Calculated properties

Crystal & Symmetry & Method & Volume-specific absorption cross-section σ$_{abs}$/V of a small sphere in H₂O (400–700 nm) [μm²/μm³] & Volume-specific absorption cross-section σ$_{abs}$/V of a small sphere in H₂O (700–1350 nm) [μm²/μm³] \\
\hline
Y2AuAl & P4/mmm & r2SCAN & 18 & 5.2 \\